First-principles data

| compound | space group | theory | remark | result | observed |
|---|---|---|---|---|---|
| (103)-oriented Al₂CoMn surface | P4/mmm | r²SCAN | - | surface energy 1.99 J/m² | - |
| ScNi12Sn3 | P4/mmm | r²SCAN | - | formation energy -0.18 eV per atom | - |
| Cu2Cd3P10 | R3m | HSE | - | calculated band gap 1.49 eV | - |
| SnTi₃C₂ MAX phase | P6₃/mmc | r²SCAN | - | density 5.97 g/cm³; cohesive energy 6.32 eV/atom; states at Fermi level 0.334 per eV per atom | density 5.95 g/cm³ (theoretical density from lattice parameters) |
| Ni₃O₄ | Cmmm | r2SCAN+U | - | bulk modulus 165 GPa | - |
| (100)-oriented Sc₄SbTe₃ surface | I4/mmm | r²SCAN | - | surface energy 0.45 J/m² | - |
| ordered Sc₀.₅Al₀.₅N | Pmc2₁ | derived from a search for surface states (r2SCAN) | may differ on a face or cut of like energy | share of the crystal's semilocal gap that the face keeps 71 % | - |
| LaMnSb2 | P4/nmm | r2SCAN+rVV10 | - | bulk modulus 66 GPa | - |